Simulation summary

[DFT-HSE06] o-HfO2 (space group Pca21, #29), Al_Hf-Y_Hf pair, in its lowest form at each charge (remark: not checked against measurements): lowest principal value of the elastic dipole (positive if it expands the crystal) (charge 0) = 4.7 eV, middle principal value of the elastic dipole (positive if it expands the crystal) (charge 0) = 11.2 eV, highest principal value of the elastic dipole (positive if it expands the crystal) (charge 0) = 12.4 eV